DFT results

According to r2SCAN-D4//ωB97X-D3(BJ), gaseous ICN (name: cyanogen iodide) has an adiabatic ionization energy of 10.59 eV.
According to HSE06-D3(BJ)//r2SCAN+rVV10, the reaction In* + 3 CH3OH(g) → In vacancy holding 3 H + In(OCH3)3(g) at a top In atom (originally bonded to 5 O) on clean In2O3(111) surface of the bixbyite phase (1.78 nm² surface cell) (remark: r2SCAN+rVV10 missed its lab check on which materials etch) has an overall reaction energy per atom removed of 1.67 eV.
According to HSE06, Zr on Al's site in GaAl7N8 in Cm (an ordered alloy, on the 4b site with 4 N neighbours at a mean 1.89 Å, with the pure elements as reservoirs) (remark: a lower state may be missing; a hybrid suits this metal reservoir poorly; not checked against measurements) has a formation energy with Fermi level in mid gap of 0.78 eV, a most stable charge with Fermi level in mid gap of 1 e, a formation energy with Fermi level at valence band top (charge +1) of -1.84 eV, a formation energy with Fermi level at valence band top (charge 0) of 2.68 eV and a formation energy with Fermi level at valence band top (charge -2) of 13.05 eV.
According to r2SCAN, a random fcc Au0.917Sn0.083 alloy has a mean Bader charge of Au of -0.08 e and a mean Bader charge of Sn of 0.83 e.